Q: What does DFT (PBEsol) give for a Cd-for-Hg substitution (site 1 of 2) in Hg6BeTe7 (space group R3, #146) (1 out of 12)?
A: The substitution energy is -0.45 eV.

Task: estimate the PET-OMAD-S (machine-learned potential) result for Br substituting for B (5-fold site) in MgB4 (space group Pnma) (1 in 32).
Answer: substitution energy 5.17 eV

Q: What does PET-MAD-S 1.6 (machine-learned potential) give for Sn substituting for Zr (next to 2 C and 4 N) in Hf3Zr3CN3 (space group P1) (1 in 9)?
A: The substitution energy is 5.47 eV.

Task: estimate the SOGGA result for Pb substituting for Ge (site 1 of 3) in Rh5Ge7 (space group I4mm) (1 in 21) (remark: doubtful: it includes the strain energy of another functional's geometry).
Answer: substitution energy 1.10 eV

Q: What does GAM give for an I-for-Se substitution in Sc5CSe4 (space group I4/m, #87) (1 out of 12) (remark: doubtful: it includes the strain energy of another functional's geometry)?
A: The substitution energy is 1.99 eV.

Task: estimate the r2SCAN+SOC result for In substituting for Mo in Mo2GaC MAX phase (space group P63/mmc) (1 in 16) (remark: doubtful: it includes the strain energy of another functional's geometry).
Answer: substitution energy 2.42 eV

Task: estimate the r2SCAN meta-GGA result for In substituting for Au (next to 6 Sb) in Au4GeSb3 (space group Pm-3m) (1 in 16).
Answer: substitution energy 0.03 eV

Task: estimate the r2SCAN meta-GGA result for Pb substituting for In in AgInSe2 (space group R-3m) (1 in 7).
Answer: substitution energy 0.38 eV

Task: estimate the r2SCAN-L result for a Zr-for-Hf substitution in MnHf4 (space group I4/m, #87) (1 out of 20).
Answer: substitution energy 0.05 eV

Q: What does HSE06 hybrid DFT give for an Y-for-Sc substitution in AlScLu2O6 (space group C2/m, #12) (1 out of 4)?
A: The substitution energy is 1.15 eV.

Task: estimate the r2SCAN meta-GGA result for a Ta-for-Mo substitution (next to 3 Mo, 1 Ti and 12 V) in Mo3V8Ti (space group P3m1, #156) (1 out of 9).
Answer: substitution energy -0.49 eV

Q: What does r2SCAN meta-GGA give for an As-for-Sn substitution (site 1 of 4) in ordered Sn0.4Si0.6 (space group Cm, #8) (1 out of 12)?
A: The substitution energy is 0.49 eV.

Task: estimate the r2SCAN meta-GGA result for a Li-for-Zn substitution in Al2ZnCu4Ti (space group P4/mmm, #123) (1 out of 4).
Answer: substitution energy -0.27 eV

Task: estimate the SevenNet-l3i5 (machine-learned potential) result for Ca substituting for Mg (next to 2 Bi and 10 Mg) in Mg14MnBi (space group P-6m2) (1 in 42).
Answer: substitution energy -0.40 eV

Task: estimate the WC result for a P-for-O substitution in Li2O (space group P42/mnm, #136) (1 out of 8) (remark: doubtful: it includes the strain energy of another functional's geometry).
Answer: substitution energy 6.15 eV

Q: What does r2SCAN meta-GGA give for an Ir-for-Co substitution in CoMn3 (space group Pm-3m, #221) (1 out of 8) (remark: doubtful: it includes the strain energy of another functional's geometry)?
A: The substitution energy is -0.43 eV.

Q: What does mBEEF give for an O-for-Cl substitution (2-fold site) in MnKCl3 (space group I4/mcm, #140) (1 out of 24) (remark: doubtful: it includes the strain energy of another functional's geometry)?
A: The substitution energy is 0.92 eV.

Task: estimate the r2SCAN meta-GGA result for a Ba-for-Sr substitution (site 1 of 2) in AuSrP (space group P-6m2, #187) (1 out of 12).
Answer: substitution energy 0.10 eV

Task: estimate the DFT (PBEsol) result for a Pt-for-In substitution in rock salt InP (space group Fm-3m, #225) (1 out of 16).
Answer: substitution energy -1.05 eV

Q: What does r2SCAN meta-GGA give for a Cu-for-Pt substitution in AuPtCa2 (space group Amm2, #38) (1 out of 6)?
A: The substitution energy is 1.55 eV.

Q: What does SevenNet-0 (machine-learned potential) give for a Ga-for-In substitution (site 1 of 4) in ordered InSe0.5S0.5 (space group P63mc, #186) (1 out of 24) (remark: doubtful: it includes the strain energy of another functional's geometry)?
A: The substitution energy is -0.15 eV.

Task: estimate the DFT (PBEsol) result for a Mg-for-Co substitution in AlCo2Si2 (space group P-3m1, #164) (1 out of 12).
Answer: substitution energy 3.04 eV

Task: estimate the r2SCAN meta-GGA result for Zr substituting for Hf in HfTi5AlC3 (space group R3m) (1 in 4).
Answer: substitution energy 0.01 eV

Task: estimate the PET-OMAD-S (machine-learned potential) result for a W-for-Nb substitution (site 1 of 5) in RhMoNb14 (space group P4/mmm, #123) (1 out of 28).
Answer: substitution energy -0.03 eV